{"compound": "am-Ga2O3", "system": "Ga atom (with a share of the trapped electrons; neighbours O at 1.88, 1.94 and 1.94 Å; nearest metal Ga at 2.41 Å; 3.41 Å from the defect) at interstitial H (charge -1; as a hydroxyl; nearest metals Ga at 2.4 Å, Ga at 2.5 Å, Ga at 2.7 Å, Ga at 3.3 Å and Ga at 3.3 Å)", "method": "HSE06 ΔSCF on r2SCAN geometries", "remark": "not checked against measurements; a learned potential made the glass; metals trap two of the electrons; includes a lasting rearrangement of the glass; without the cell's charged background, about 0.2 eV higher per unit of positive charge", "core-level Ga 2p binding-energy shift (relative to its element's mean in the defect-free film) [eV]": -0.78}